Calculated properties

Formula	Symmetry	Method	Remark	Result
SrGe2B2O8	Pnma	DFT-r2SCAN	-	E_ST(h⁺) 1.08 eV; self-trapped hole (STH) level above E_v 2.42 eV
Be8BCl3F16	P2	r²SCAN+rVV10	-	E_ST(h⁺) 0.66 eV; self-trapped hole (STH) level above E_v 2.06 eV
Rb2TeBrClF4	P-1	DFT-r2SCAN	-	E_ST(h⁺) 0.97 eV; self-trapped hole (STH) level above E_v 2.44 eV
PbZrO3	R-3, #148	r²SCAN+rVV10	-	E_ST(h⁺) 0.13 eV; self-trapped hole (STH) level above E_v 0.91 eV
SrCaO(O2)	P4/nmm	DFT-r2SCAN	-	E_ST(h⁺) 0.44 eV; self-trapped hole (STH) level above E_v 1.72 eV
Mg2S2Cl3	P-1	r²SCAN+rVV10	-	E_ST(h⁺) 0.79 eV; self-trapped hole (STH) level above E_v 1.62 eV
KCuCO3	Cmce, #64	DFT-r2SCAN	no self-trapped carrier was found	E_ST(h⁺) 0.00 eV
BeSiN2	Pmc2_1, #26	DFT-r2SCAN	-	E_ST(h⁺) 0.12 eV; self-trapped hole (STH) level above E_v 0.84 eV